Within r²SCAN+U, monoclinic Ca₂MnAsO₆ in P2₁/m, No. 11 is found to have an average volume of calcium atoms by Bader partitioning of 11.1 Å³, an average volume of manganese atoms by Bader partitioning of 7.8 Å³, an average volume of arsenic atoms by Bader partitioning of 6.0 Å³ and an average volume of oxygen atoms by Bader partitioning of 12.0 Å³.

Within r²SCAN + SOC, orthorhombic C₇H₈BNO₂ in P2₁2₁2₁, No. 19 is found to have a spin-splitting energy ΔE (VB) of 0.00 meV and a spin-splitting energy ΔE (CB) of 0.00 meV.

Within r2SCAN, tetragonal SrNiAl₄Si₂ in P4/mmm, No. 123 is found to have a real part ε_1 of the complex permittivity for 633 nm light of 13 and an ε″(633 nm) of 23.

rhombohedral Ba₄YMn₃O₁₂ in R3̄m, No. 166 was studied in r²SCAN+U, where its ⟨q_Bader⟩(Ba) equals 1.61 e, its ⟨q_Bader⟩(Y) equals 2.19 e, its ⟨q_Bader⟩(Mn) equals 1.97 e and its ⟨q_Bader⟩(O) equals -1.21 e.

trigonal Cs₃Pb₂CdBr₉ in P3̄m1, No. 164 was studied in r²SCAN shifted to the HSE06 gap + SOC, where its calculated offset of the absorption onset above the band gap equals 0.28 eV, its photon energy hν at the 10 per micron onset of direct absorption equals 2.83 eV, its absorption coefficient at 589 nm from direct transitions equals 0.00 per μm and its ideal PCE at 0.5 μm absorber thickness (direct transitions only) equals 7.7 %.

Within r2SCAN, Mg2Ir5SnB2 in P4/mbm is found to have a volume of 13.7 A^3/atom.

CaNb2F12 in C2 was studied in r²SCAN+rVV10, where its distance to the convex hull equals 6 meV per atom, its cohesion energy equals 5.33 eV/atom and its D_calc equals 3.55 g cm⁻³.

triclinic C₁₁H₈FNO in P1̄, No. 2 was studied in r²SCAN+rVV10, where its NN H–N separation equals 1.02 Å, its NN C–H separation equals 1.08 Å, its NN C–O separation equals 1.24 Å, its NN C–N separation equals 1.34 Å, its NN C–F separation equals 1.35 Å and its smallest carbon–carbon separation d_min equals 1.38 Å.

Within r2SCAN, tetragonal Mg₂Rh₂PdZn₅ in P4/mbm, No. 127 is found to have a free-carrier plasma energy without interband screening of 4.12 eV, a smallest eigenvalue of the unscreened plasma frequency tensor of 3.69 eV, a first (lowest) plasmon energy of 14.05 eV, a localised surface plasmon Q factor (−ε_1/ε_2) for 633 nm light of 0.38, a total solar absorptance of an opaque surface of 39 % and a visible light transmittance of a 10 nm film of 35 %.

orthorhombic La₃BiO₄Br₄ in Pmm2, No. 25 was studied in r²SCAN shifted to the HSE06 gap + SOC, where its index of refraction along a at a wavelength of 589 nm equals 2.26, its index of refraction for b-polarized light (589 nm) equals 2.25 and its n (E ∥ c, λ = 589 nm) equals 2.17.

CsRbGeI4 in I4mm was studied in r²SCAN+rVV10, where its NN Ge–I separation equals 2.90 Å, its NN Rb–I separation equals 3.67 Å and its NN Cs–I separation equals 3.72 Å.

orthorhombic Sc₃Ni₃Zn in Cmcm, No. 63 was studied in r2SCAN, where its L* value equals 77, its redness (a*) equals 1, its CIELAB yellow-blue coordinate b* equals 1 and its CIELAB chroma equals 1.

tetragonal NiAl₅ in P4/mmm, No. 123 was studied in r2SCAN, where its DOS at E_F equals 0.32 per eV per atom.

Within r²SCAN+rVV10, InCl5 in P2/m is found to have an electron effective mass along b of 0.50 mₑ, an effective mass of electrons along the crystallographic a axis of 0.51 mₑ and an effective mass of electrons along the ab-plane normal of 13 mₑ.

orthorhombic Ba₂OTe in Cmcm, No. 63 was studied in r²SCAN+rVV10, where its distance to the convex hull equals 92 meV per atom, its cohesion energy equals 4.88 eV/atom, its D_calc equals 5.24 g cm⁻³ and its energy of formation including the spin-orbit interaction equals -2.425 eV/atom.

Within r²SCAN+rVV10, triclinic C₁₀H₁₅N₃O₈ in P1, No. 1 is found to have a C24 of -3.3 GPa, a C25 of -7.4 GPa, a C26 of 13.2 GPa, a C34 of 1.8 GPa, a C35 of -8.1 GPa and a C36 of -1.1 GPa.

orthorhombic URe₂ was studied in r2SCAN, where its average volume of uranium atoms by Bader partitioning equals 18.8 Å³ and its average volume of rhenium atoms by Bader partitioning equals 17.9 Å³.

Within r2SCAN, Ba2PdAuAl6 in R-3m is found to have an aluminum 3p occupation number per atom of 2.4 and a normalized first moment of the occupied Al 3p projected density of states about E_F of -3.19 eV.

orthorhombic AuZnIn₂ in Amm2, No. 38 was studied in r2SCAN, where its gold 5d occupation number per atom equals 9.6, its normalized first moment of the occupied Au 5d projected density of states about E_F equals -5.22 eV, its zinc 3d occupation number per atom equals 10, its normalized first moment of the occupied Zn 3d projected density of states about E_F equals -7.85 eV, its indium 5s occupation number per atom equals 1.4 and its normalized first moment of the occupied In 5s projected density of states about E_F equals -5.13 eV.

Within r2SCAN, the 99Ru Mössbauer effect in monoclinic RbCuRuF₆ in C2/c, No. 15 is found to have a Ru isomer shift relative to Ru metal of -0.73 mm/s, a Ru Mössbauer quadrupole coupling constant e²qQ of -1.34 mm/s, an EFG tensor eigenvalue V_zz for Ru of -17.2 ×10²¹ V/m² and an asymmetry parameter η of the Ru EFG tensor of 0.59.

Within r²SCAN+rVV10, monoclinic Zn(NH₃)₂Se₄ in P2₁, No. 4 is found to have a zinc 3d occupation number per atom of 10, an occupied Zn 3d band centre relative to the VBM of -6.07 eV, a nitrogen 2p occupation number per atom of 4.4, an occupied N 2p band centre relative to the VBM of -6.69 eV, a hydrogen 1s occupation number per atom of 0.5 and an occupied H 1s band centre relative to the VBM of -7.83 eV.

monoclinic Pd₈Cu₂In in C2/m, No. 12 was studied in r2SCAN, where its plasma frequency ω_p equals 4.16 eV, its RMS Fermi velocity equals 3.94 ×10⁵ m/s, its bulk resistivity × electron mean free path equals 13.7 ×10⁻¹⁶ Ω m², its minimum plasma frequency equals 3.73 eV, its plasma frequency along the direction where it is highest equals 4.66 eV and its ρλ along the most favorable axis equals 12.1 ×10⁻¹⁶ Ω m².

rhombohedral Sr₂CuO₂I in R3̄m, No. 166 was studied in r²SCAN shifted to the HSE06 gap + SOC, where its photon energy hν at the 1 per micron onset of direct absorption equals 4.16 eV, its calculated offset of the absorption onset above the band gap equals 0.10 eV, its photon energy hν at the 10 per micron onset of direct absorption equals 4.52 eV, its absorption coefficient at 589 nm from direct transitions equals 0.00 per μm and its ideal PCE at 0.5 μm absorber thickness (direct transitions only) equals 0.0 %.

Within r2SCAN, CaCuGa6 in P4/mmm is found to have an interband ε_2 at 0.5 eV of 79, an interband ε_2 at 0.75 eV of 37, an interband ε_2 at 1 eV of 28, an interband ε_2 at 1.25 eV of 26, an interband ε_2 at 1.5 eV of 24 and an interband ε_2 at 2 eV of 28.

orthorhombic MnTi₂NbO₈ in Cmmm, No. 65 was studied in r²SCAN+U, where its manganese 3d occupation number per atom equals 4.9, its occupied Mn 3d band centre relative to the VBM equals -3.83 eV, its titanium 3d occupation number per atom equals 1.8, its occupied Ti 3d band centre relative to the VBM equals -4.07 eV, its niobium 4d occupation number per atom equals 2.4 and its occupied Nb 4d band centre relative to the VBM equals -4.84 eV.

orthorhombic La₂Te₃ in Pnma, No. 62 was studied in r²SCAN+rVV10, where its lanthanum 5d occupation number per atom equals 1.9, its lanthanum 4f occupation number per atom equals 0.2, its occupied La 4f band centre relative to the VBM equals -1.44 eV, its tellurium 5s occupation number per atom equals 1.7, its occupied Te 5s band centre relative to the VBM equals -10.48 eV and its tellurium 5p occupation number per atom equals 4.5.

Within r2SCAN, hexagonal CaYPd₈B₂ in P6/mmm, No. 191 is found to have an average interband contribution to Im(ε) in the 800–2500 nm range of 34.

Within r²SCAN+rVV10, C15H12Au2Cl6N4 in P-1 is found to have an average volume of gold atoms by Bader partitioning of 20.0 Å³, an average volume of carbon atoms by Bader partitioning of 10.4 Å³, an average volume of nitrogen atoms by Bader partitioning of 10.3 Å³, an average volume of hydrogen atoms by Bader partitioning of 5.8 Å³ and an average volume of chlorine atoms by Bader partitioning of 30.2 Å³.

cubic Ti₃VN in Pm3̄m, No. 221 was studied in r2SCAN, where its plasma frequency ω_p equals 3.19 eV, its RMS Fermi velocity equals 2.80 ×10⁵ m/s and its bulk resistivity × electron mean free path equals 13.8 ×10⁻¹⁶ Ω m².

BaRh2GaSn in I4mm was studied in r2SCAN, where its R(450 nm) equals 48 %, its R(550 nm) equals 50 %, its R(633 nm) equals 48 % and its R(650 nm) equals 49 %.

Within r2SCAN, trigonal Mg₆Ag₁₀Zn in P3̄1m, No. 162 is found to have a L* value of 89, a redness (a*) of 3, a CIELAB yellow-blue coordinate b* of -2 and a CIELAB chroma of 4.

Within r2SCAN, monoclinic K₃CdB₅O₁₀ in P2₁/c, No. 14 is found to have a heat of formation of -2.41 eV/atom.